Simulation summary

WC predicts that cubic ordered AlAs$_{0.75}$P$_{0.25}$ [P$\bar{4}$3m, #215] has a conduction-band effective mass of 0.30 m_0.

LDA predicts that wurtzite zinc monoxide [P6$_{3}$mc, #186] has a conduction-band effective mass of 0.17 m_0. As measured, it has an electron mass of 0.28 m_e (density-of-states).

r²SCAN gives rhombohedral tetraaluminium tricarbide (at 10 GPa) a conduction-band effective mass of 0.34 m_0.

PBEsol gives antifluorite Rb2S [Fm-3m] (+1.5% uniaxial strain along [001]) a conduction-band effective mass of 0.34 m_0.

LDA predicts that CaZnO2 [I41/amd] has a conduction-band effective mass of 0.34 m_0.

WC gives cubic HfNiGe [F$\bar{4}$3m, #216] a conduction-band effective mass of 0.61 m_0.

TASK predicts that B3 aluminium arsenide (-2% uniaxial strain along [111]) has a conduction-band effective mass of 0.31 m_0. In the lab, unstrained AlAs (zincblende, F-43m) shows an electron mass of 0.35 m_e (X minimum).

r2SCAN+D3(BJ) gives berndtite (stannic sulfide) [P$\bar{3}$m1, #164] a conduction-band effective mass of 0.43 m_0.

PBE predicts that zincblende aluminum monophosphide [F$\bar{4}$3m, #216] (at 1.5 GPa) has a conduction-band effective mass of 0.32 m_0.

TASK gives Li3As [P63/mmc] a conduction-band effective mass of 0.31 m_0.

mBJ gives tetragonal Cd$_{2}$HgSe$_{3}$ [I$\bar{4}$m2, #119] a conduction-band effective mass of 0.13 m_0.

LDA predicts that cubic potassium metatantalate (at 20 GPa) has a conduction-band effective mass of 0.36 m_0. In the lab, KTaO3 (perovskite, Pm-3m) at ambient pressure shows an electron mass of 0.8 m_e (density-of-states, Seebeck coefficient).

SCAN gives 3C-carborundum [F$\bar{4}$3m, #216] (+1% biaxial strain in the (110) plane) a conduction-band effective mass of 0.29 m_0. Experimentally, unstrained SiC (zincblende, F-43m) has an electron mass of 0.31 m_e.

PBEsol gives orthorhombic Li$_{6}$BiSb [Pmmn, #59] (2 + 2 superlattice) (remark: doubtful) a conduction-band effective mass of 0.36 m_0.

PBEsol predicts that rhombohedral CdCS$_{3}$ [R$\bar{3}$c, #167] has a conduction-band effective mass of 0.49 m_0.

PBE+D3(BJ) gives cubic BAs [F-43m] (+4.5% uniaxial strain along [111]) a conduction-band effective mass of 0.33 m_0.

PBEsol predicts that MgZnSSe [Pmm2] (+1.6% biaxial strain in the (010) plane) has a conduction-band effective mass of 0.17 m_0.

SCAN gives orthorhombic ordered Sn$_{0.25}$Si$_{0.75}$O$_{2}$ [Immm, #71] a conduction-band effective mass of 0.36 m_0.

rSCAN gives zinc-blende BeSe [F-43m] (-0.75% biaxial strain in the (001) plane) a conduction-band effective mass of 0.34 m_0.

PBEsol gives h-scandium(III) nitride [P6$_{3}$/mmc, #194] a conduction-band effective mass of 0.33 m_0.

PBE+D4 predicts that cubic digold sulfide [Pn$\bar{3}$m, #224] has a conduction-band effective mass of 0.25 m_0.

GLLB-SC gives cubic zinc telluride [F$\bar{4}$3m, #216] a conduction-band effective mass of 0.11 m_0. In the lab, ZnTe (F-43m) shows an electron mass of 0.116 m_e (magneto-optical).

PBEsol predicts that zincblende indium monophosphide [F$\bar{4}$3m, #216] has a conduction-band effective mass of 0.04 m_0. As measured, it has an electron mass of 0.077 m_e (zincblende, 300 K).

PBEsol predicts that tetragonal InBN$_{2}$ [P$\bar{4}$m2, #115] has a conduction-band effective mass of 0.16 m_0.